Calculated properties

1. Ga5IrNb (P4/mmm): DFT-HSE06 density of states within about 0.2 eV of the Fermi level 0.319 states/eV per atom
2. Sb2Se2Te (R3m), +3.6% [11-20]/[0001] shear strain: PET-OMAD-S+D3(BJ) (machine-learned potential) energy relative to the unstrained cell 3.823 meV/atom, shear stress 1.290 GPa
3. Al6Cu3PtRu2 (P4/mmm): DFT-HSE06 energy of formation -0.66 eV/atom
4. AgCu6 (R-3m): MACE-MPA-0 (machine-learned potential) elastic constant C11 189.5 GPa, elastic constant C12 91.09 GPa, elastic constant C13 74.27 GPa, elastic constant C33 198.0 GPa, elastic constant C44 19.80 GPa
5. double perovskite La2LiNbO6, under biaxial strain of -2.4% in the (001) plane: DFT-PBEsol energy relative to the unstrained cell 7.989 meV/atom, mean in-plane stress, positive in tension -4.241 GPa
6. HgMg2S4Zn (R3m), R3m chemical order, 40% hetero-pairs: PET-OMat-S (machine-learned potential) volume 23.3 Å³/atom
7. La2Sn2O7 (Fd-3m), +3% uniaxial strain along [110]: DFT-HSE06 density 6.707 g/cm³, mean distance to the nearest neighbour 2.143 Å, shortest distance from Sn to its first shell of neighbours 2.064 Å, longest distance from Sn to its first shell of neighbours 2.126 Å, mean transverse strain -0.828 %
8. Au4Pd (Immm): DFT-HSE06 energy of formation -0.08 eV/atom
9. AuNiSi2Zr (I-4m2): SevenNet-0 (machine-learned potential) shear modulus (Hill average) 21.38 GPa, Young's modulus (Hill average) 61.45 GPa, elastic constant C11 172.8 GPa, elastic constant C12 161.4 GPa, elastic constant C13 141.9 GPa, elastic constant C33 234.5 GPa
10. HfPtS6Ti (P3m1): HSE06+D3(BJ) theoretical smallest direct gap 1.149 eV
11. ordered Mg0.5Zn0.5O (Cm): DFT-PBEsol mean electron mass 0.26 m_e
12. Bi4Cd3Cu4Ge (P-43m): DFT-PBEsol volume 21.8 Å³/atom
13. CuGaY (C2/m): DFT-r2SCAN bulk modulus 87 GPa
14. Co4Ta2W3 (P-3m1), same cell size and shape as Ta2W3Mo4: HISS theoretical band gap 0.00 eV
15. Ag2C2O6Pb (P-3), same cell size and shape as CaAg2C2O6: SCAN mean electron mass 1.28 m_e
16. Ta5Pd2 (I4/mmm), +3.6% uniaxial strain along [100]: DFT-r2SCAN volume 17.3 Å³/atom
17. C16H22O8 (P-1), at 1 GPa: GW (G0W0 from r2SCAN) theoretical band gap 5.33 eV
18. pseudowollastonite-type strontium metasilicate, under biaxial strain of -1.5% in the (010) plane: DFT-r2SCAN energy relative to the unstrained cell 3.409 meV/atom, mean in-plane stress, positive in tension -2.268 GPa
19. V3Nb2Al (P4/mmm): TM volume 15.2 Å³/atom
20. LaO4SrV (Cmcm): OFR2 (remark: doubtful: it includes the strain energy of another functional's geometry) energy relative to the I4mm order 3.917 meV/atom
21. NaCl-type lutetium bismuthide: LDA+SOC density of states within about 0.2 eV of the Fermi level 0.187 states/eV per atom, mean Fermi velocity 6.893 10⁵ m/s
22. IrLaO6Sb (P312), under biaxial strain of -4.5% in the (0001) plane: LDA (VWN) density of states within about 0.2 eV of the Fermi level 0.651 states/eV per atom, spin polarisation near the Fermi level -66.25 %, largest spin moment on one atom 0.496 μB
23. CaNPPb2 (P4/mmm): DFT-r2SCAN energy of formation -0.02 eV/atom
24. MgLa2Co2 (Cmmm), spins alternating (001) planes: DFT-PBEsol volume 22.9 Å³/atom
25. Li2NaRh3Se6 (R-3), same cell size and shape as NaLi2Rh3S6: DFT-r2SCAN mean electron mass 0.48 m_e
26. Co2PtNi3 (R-3m): DFT-PBEsol density of states within about 0.4 eV of the Fermi level 1.255 states/eV per atom, spin polarisation near the Fermi level -60.58 %, largest spin moment on one atom 1.801 μB
27. Mo3Se4Te4V (Pm), uniaxial [010] strain of -4.5%: DFT-r2SCAN density of states within about 0.4 eV of the Fermi level 0.378 states/eV per atom
28. AgAsHfSi (P4/nmm), same cell size and shape as HfCuSiAs: SOGGA density of states within about 0.2 eV of the Fermi level 0.219 states/eV per atom
29. MgVCl6 (R-3): DFT-PBEsol energy of formation -1.37 eV/atom
30. RuSe6Sr3 (R-3c): DFT-PBEsol volume 24.3 Å³/atom
31. SrBr2 (strontium bromide) (P6_3/mmc): RPA@r2SCAN energy of formation -2.36 eV/atom; vs experimental value: SrBr2 (P4/n): formation enthalpy -715.9 kJ/mol (298 K)
32. Li2MgCl4 (Cmmm): PBEsol+D3(BJ) mean electron mass 0.40 m_e